DFT results

Q: What does r²SCAN+rVV10 give for a surface Ru atom (bonded to 9 Ru, and to O and C of the adsorbate; level with the adsorbate-free surface's top heavy atom; one of 2 alike) beside the adsorbed product of the step Ru(dmbd)(CO)3 → Ru(dmbd)(CO)2* + CO* (dmbd = 2,3-dimethylbutadiene) on bare Ru(0001) slab (adsorbed at a surface density of 0.99 × 10¹⁴ per cm²) (remark: the product may have lower forms)?
A: The length of the shortest ruthenium–ruthenium bond is 2.57 Å, the maximum Ru–Ru bond length is 2.77 Å, the surface–adsorbate Ru–O bond length is 2.20 Å and the surface–adsorbate Ru–C bond length is 2.39 Å.